Simulation summary

## LaNiAsO (P4/nmm)
r2SCAN results
net spin moment: 0.00 Bohr magnetons per atom

## YThHf2N5 (Cm)
PBEsol results
net spin moment: 0.00 Bohr magnetons per atom

## MoReB (Ima2)
r2SCAN results
net spin moment: 0.00 Bohr magnetons per atom

## ScTi3S6 (C2/m)
r2SCAN results
net spin moment: 0.00 Bohr magnetons per atom

## ErTh3As4 (Pm-3m)
r2SCAN results
remark: 4f moments left out
net spin moment: 0.00 Bohr magnetons per atom

## orthorhombic LiTiO(PO4)
r2SCAN results
net spin moment: 0.00 Bohr magnetons per atom

## FrTaCl6 (P63mc)
HSEsol results
net spin moment: 0.00 Bohr magnetons per atom

## Sr3ZnRhO6 (R-3c)
r2SCAN results
remark: the magnetic order is undecided
net spin moment: 0.09 Bohr magnetons per atom

## GdSiTe3 (C2/m)
r2SCAN+rVV10 results
net spin moment: 0.00 Bohr magnetons per atom

## Ag2PdBr6 (Pnnm)
HSEsol results
net spin moment: 0.00 Bohr magnetons per atom

## Sc3Ru2Si3 (P63/mcm)
r2SCAN results
remark: the magnetic order is undecided
net spin moment: 0.00 Bohr magnetons per atom

## Nb3SeBr7 (P3m1)
r2SCAN results
net spin moment: 0.00 Bohr magnetons per atom

## BNI (P21/c)
rev-vdW-DF2 results
net spin moment: 0.00 Bohr magnetons per atom

## NaPt4Si4 (I422)
r2SCAN results
net spin moment: 0.00 Bohr magnetons per atom

## YHf2TaN4 (P63/mmc)
r2SCAN results
net spin moment: 0.00 Bohr magnetons per atom

## ErPt3Si (P4mm)
PBE results
remark: 4f moments left out
net spin moment: 0.00 Bohr magnetons per atom

## Rh2ZrIn (Fm-3m)
r2SCAN results
net spin moment: 0.10 Bohr magnetons per atom

## Mn5FeAl2 (P-4m2)
r2SCAN+rVV10 results
net spin moment: 0.38 Bohr magnetons per atom

## CaSc2Ni7Be2 (R-3m)
r2SCAN results
net spin moment: 0.00 Bohr magnetons per atom

## Ta4W2C3N3 (R-3m)
r2SCAN results
net spin moment: 0.00 Bohr magnetons per atom

## LuYFe3Co (R-3m)
r2SCAN results
net spin moment: 1.15 Bohr magnetons per atom

## Tl3ZnBr5 (I4/mcm)
r2SCAN+rVV10 results
net spin moment: 0.00 Bohr magnetons per atom

## TiNi2Cu (I4/mmm)
r2SCAN results
net spin moment: 0.00 Bohr magnetons per atom

## KSnSb (P63mc)
PBE results
net spin moment: 0.00 Bohr magnetons per atom

## Mg2NiIr (Fm-3m)
r2SCAN results
net spin moment: 0.00 Bohr magnetons per atom

## MgVO2 (R-3m)
HSE06 results
net spin moment: 0.00 Bohr magnetons per atom

## IrIn3 (P42/mnm)
r2SCAN results
net spin moment: 0.00 Bohr magnetons per atom

## Sr2HfGeO6 (P4/mbm)
r2SCAN+rVV10 results
net spin moment: 0.00 Bohr magnetons per atom

## Mn2Co4SnGe (R-3m)
r2SCAN results
net spin moment: 1.27 Bohr magnetons per atom

## NiTeS (P21)
r2SCAN+rVV10 results
net spin moment: 0.00 Bohr magnetons per atom

## Li5Fe3O8 (R-3m)
r2SCAN+U results
net spin moment: 0.19 Bohr magnetons per atom

## K2TeCl2F4 (I4/mmm)
r2SCAN+rVV10 results
net spin moment: 0.00 Bohr magnetons per atom